compound, system, functional, remark, electron affinity [eV]
PbSn3O4, "two-dimensional crystal, -0.8% uniaxial strain in its plane, at right angles to a shortest lattice vector", HSE06@PBE, doubtful, 2.44
Sn3HfSe6S2, "two-dimensional crystal, -1.5% biaxial strain in its plane", PBE0@PBE, -, 5.24
Sn3SSe5, two-dimensional crystal, SCAN, doubtful, 5.36
SnS2, "two-dimensional crystal, +3% biaxial strain in its plane", PBE+D3(BJ), -, 5.32
ZrSSe, "sheet, +2% biaxial strain in its plane", HSE06, doubtful, 4.76
InGaTe2, sheet, HSE06, -, 3.82
As2STe2, two-dimensional crystal, PBE, doubtful, 5.20
Sb2Se2Te, two-dimensional crystal, SCAN, doubtful, 4.36
TiSeTe, "sheet, on the lattice of ZrSeTe", r2SCAN, doubtful, 5.03
TiSnS4, sheet, rVV10, -, 6.47
ordered MoS1.5Te0.5, two-dimensional crystal, HSE06@PBE, -, 3.60
Au2SO4, two-dimensional crystal, PBE, -, 4.21
GeO2, two-dimensional crystal, PBE+SOC, -, 5.45
ScSbS3, two-dimensional crystal, r2SCAN, doubtful, 4.04
HfSSe, two-dimensional crystal, PW91, -, 5.05
MnBr2, two-dimensional crystal, PBE, not the ground state, 4.42
NiPtO4, "sheet, +2% biaxial strain in its plane", PBEsol, -, 6.70
ZnO, sheet, PBE+D3, -, 3.30
In2Se3, sheet, PBE, -, 5.69
PtSnSe4, two-dimensional crystal, PBE, -, 4.58
GeSb2Te4, two-dimensional crystal, SCAN, doubtful, 4.17
MoTe2, two-dimensional crystal, HSE03, -, 3.75
Hf3Se5Te, "sheet, +1.6% uniaxial strain along a shortest lattice vector, other dimensions held", LDA, -, 5.18
ordered GaSe0.75S0.25, two-dimensional crystal, PBE, doubtful, 3.86
GeBiSbTe4, two-dimensional crystal, HSE06@PBE, doubtful, 4.75
PtS2, "two-dimensional crystal, on the lattice of PtSe2", HSE06, -, 4.63
GaTe, "two-dimensional crystal, -1.2% biaxial strain in its plane", PBEsol, -, 3.78
ordered Hf0.75Zr0.25Se2, two-dimensional crystal, PBE0@PBE, -, 4.33
ordered In0.5Ga0.5S, "two-dimensional crystal, -1% biaxial strain in its plane", HSE06, doubtful, 3.92
WSSe, "two-dimensional crystal, -2% biaxial strain in its plane", PBE, doubtful, 3.98
BiSb3Se2Te4, "two-dimensional crystal, +0.5% uniaxial strain along a shortest lattice vector", HSE06@PBE, -, 4.17
ordered In0.75Ga0.25Se0.75S0.25, "two-dimensional crystal, +1.2% biaxial strain in its plane", revPBE+D3(BJ), -, 4.24